| formula | symmetry | system | functional | remark | result | experiment |
|---|---|---|---|---|---|---|
| Fe4 Ni1 | C2/m | - | PBEsol | - | N(E) within ~0.2 eV of EF 1.118 states/eV per atom; DOS spin polarization near EF -17.03 %; highest spin moment of any atom 2.401 μB | - |
| anti-rutile dititanium nitride | - | - | optB86b-vdW | - | N(E) within ~0.2 eV of EF 0.496 states/eV per atom | - |
| Fe3 Mn1 Ni1 Pt1 | P4mm | - | r2SCAN | - | calculated energy band gap 0.0 eV | - |
| zincblende boron phosphide | - | (1 1 0) surface, 9.6 Å film | HSE06 | - | calculated energy band gap 1.3 eV | bulk BP (zinc blende, F-43m): band gap = 2.0 eV |
| periclase (magnesium oxide) | - | - | HSEsol | - | calculated energy band gap 6.4 eV | band gap = 7.83 eV |
| Cd1 Mg1 S1 Se1 | Pmm2 | neutral vacant Mg site (VMg) (site 1 of 3), 24-atom cell, from the pure elements | vdW-DF | doubtful: it includes the strain energy of another functional's geometry | formation enthalpy 4.3 eV | - |
| B2 Cr1 Mn1 | Amm2 | - | PBEsol | - | length of lattice vector a 2.911 Å; b 2.918 Å; c-axis length 7.633 Å | - |
| Re2C | P63/mmc | neutral O interstitial, 24-atom cell, C-rich | r2SCAN | doubtful | formation enthalpy 3.1 eV | - |
| HfZr2N3 | P-3m1 | - | PBEsol | - | c33 442.3 GPa; c44 205.0 GPa; polycrystalline Poisson's ratio ν (Hill average) 0.250; polycrystalline longitudinal sound velocity 7.194 km/s; polycrystalline transverse sound velocity 4.154 km/s; elastic Debye temperature θD 605.7 K | - |
| ordered Mg₀.₂₅Zn₀.₇₅O | Amm2 | - | MACE-MPA-0 (machine-learned potential) | - | mean atomic volume 13 Å³ per atom | - |
| ordered PbS₀.₈Se₀.₂ | C2/m | neutral vacant S site (VS) (site 2 of 2), 30-atom cell | PBEsol | - | average outward movement of the atoms coordinating the defect site -0.069 Å; largest displacement magnitude among host-lattice atoms 0.090 Å | - |
| Ni5 Zr1 | F-43m | neutral vacant Ni site (VNi) (6-fold site), 24-atom cell | LDA | - | highest spin moment of any atom 0.037 μB | - |
| yttrium hexaboride | Pm-3m | (1 1 1) surface, 4.7 Å film | LDA | - | N(E) within ~0.2 eV of EF 0.237 states/eV per atom | - |
| ScIn2AlGa2N6 | Cm | - | SCAN | doubtful: it includes the strain energy of another functional's geometry | alloy formation enthalpy from the Cm parent compounds ScIn₂Ga₃N₆ and ScIn₂Al₃N₆ -0.749 meV per atom | - |
| silver diphosphide | P2₁/c | (0 0 1) surface, 3.6 Å film | PBEsol | - | work function Φ 5.1 eV | - |
| Cd1 H2 O2 | - | substitutional N on the O site (NO) in a sheet, 1 in 14 | HSE06+D3(BJ) | doubtful | E_vac − E_VBM 4.7 eV | - |